Simulation summary

Cr2NiPtN in P4/mmm
functional: PET-OMat-S (machine-learned potential)
remark: doubtful: the cell and its end members may not have kept one structure
ΔE_mix vs. Pm-3m Ni3PtN and Pm-3m Cr3PtN: 19.82 meV per atom